DFT results

crystal & space group & system & method & remark & equilibrium activation energy of diffusion by C vacancies, from its most stable site (Zr-rich) [eV] & equilibrium activation energy of diffusion by C vacancies, from its most stable site (C-rich) [eV] \\
\hline
zirconium(IV) carbide (ZrC) & Fm-3m & Co dissolved, rich limits set by the pure elements or spontaneous vacancies, ignoring other compounds & RPBE on r²SCAN geometries & the same calculation in r2SCAN missed its lab check & 1.56 & 3.17 \\